Task: estimate the PW91 result for SnCO4 [#9].
Answer: mean electron mass 0.66 electron masses

Task: estimate the MS2 result for VTaO4 [P-4m2] (remark: doubtful).
Answer: mean electron mass 0.71 electron masses

Task: estimate the GGA-PBE result for CsRbCd2F6 [#225] (under uniaxial strain of +2% in the [111] direction, other dimensions fixed).
Answer: mean electron mass 0.42 electron masses

Task: estimate the GGA-PBEsol result for a sheet of Bi2BrICl4 (+1.5% biaxial strain in its plane).
Answer: mean electron mass 0.72 electron masses

Task: estimate the GGA-PBE result for In5S5Cl [#11] (remark: doubtful: the k-points may have missed a band edge, or a crossing of bands).
Answer: mean electron mass 0.44 electron masses

Q: What does PW91 give for a two-dimensional structure of Ga2Te2ClI (+0.75% in-plane biaxial strain) (remark: doubtful: the k-points may have missed a band edge, or a crossing of bands)?
A: The mean electron mass is 0.36 electron masses.

Q: What does GGA-PBEsol give for anti-Ruddlesden-Popper Ca4Sb2O [I4/mmm]?
A: The mean electron mass is 0.20 electron masses.

Task: estimate the PBE+D4 result for a two-dimensional structure of InTe.
Answer: mean electron mass 0.14 electron masses

Q: What does GGA-PBEsol give for NbVMoO8 [#8] (uniaxially strained by +1% along [001])?
A: The mean electron mass is 1.08 electron masses.

Task: estimate the GGA-PBE result for ZrGeSi2O8 [P3].
Answer: mean electron mass 0.76 electron masses

Q: What does DFT-LDA give for ScGaAl2N4 [#6] ((001) in-plane biaxial strain of -1.6%)?
A: The mean electron mass is 0.33 electron masses.

Task: estimate the WC result for Al3AsSb2 [Imm2] (remark: doubtful).
Answer: mean electron mass 0.09 electron masses

Q: What does PBE+D3 give for CaMgAsI [#25]?
A: The mean electron mass is 0.21 electron masses.

Q: What does GGA-PBE give for Ge5HfN8 [Pm]?
A: The mean electron mass is 0.25 electron masses.

Task: estimate the GGA-PBEsol result for Cs2SiCl2F4 [I4/mmm] (-1% biaxial strain in the (110) plane).
Answer: mean electron mass 0.50 electron masses

Task: estimate the GGA-PBEsol result for ordered Ge0.2Si0.8 [#160].
Answer: mean electron mass 0.26 electron masses